MgSc2Hf(10-10) surface [R-3m], 9.2 Å thick film by HSE06 -> work function 3.43 eV
ZrPtGa2 [Pnma], (001) surface, 19.7 Å film by HSE06 -> work function 4.05 eV
Mg2TiAu3(101) surface [P4/mmm], 12.1 Å thick film by r²SCAN+D3(BJ)-ATM -> work function 3.97 eV
TiCu2 [Cmcm], (010) surface, 9.0 Å film by r2SCAN -> work function 4.59 eV
BaNbRhAs2(100) surface [I-4m2], 8.2 Å thick film by PBEsol -> work function 3.81 eV
SrPt4Ga2(001) surface [P4_2/mnm], 8.0 Å thick film by r2SCAN -> work function 4.16 eV
TaNbAgS4, neutral Ta vacancy in a sheet, periodic cell with 28 atoms by optB88-vdW (remark: doubtful) -> work function 6.06 eV
Zr3Nb2N5(100) surface [C2/m], 4.6 Å thick film by r2SCAN -> work function 4.33 eV
Mg2TaPt3(110) surface [P4/mmm], 8.1 Å thick film by LDA -> work function 4.70 eV
RhAuCuZn(110) surface [F-43m], 10.6 Å thick film by HSE12s -> work function 4.61 eV
Y3AuAl3Si2(10-10) surface [P-62m], 17.9 Å thick film by r²SCAN+SOC -> work function 2.81 eV
CaAu2GaGe(100) surface [P4/nmm], 6.4 Å thick film by WC -> work function 3.99 eV
Ti4N5 [I4/m], (100) surface, 13.2 Å film by PBEsol -> work function 3.47 eV
Au3In2Sb [Cmcm], (010) surface, 3.7 Å film by r2SCAN -> work function 4.13 eV
SnAsTe3, isolated sheet by SCAN+rVV10 -> work function 5.01 eV
Sn2Se3 [R-3m], isolated sheet, 1L by r²SCAN+D3(BJ) (remark: doubtful) -> work function 5.06 eV